| Formula | Case | Functional | Relaxation of the top interlayer spacing (negative if it contracts) [%] |
|---|---|---|---|
| pristine Si-terminated (101) surface of C11b WSi2 | as-cut d12 = 0.98 Å, second layer (Si), 1x1 surface unit cell | r2SCAN meta-GGA | 16.2 |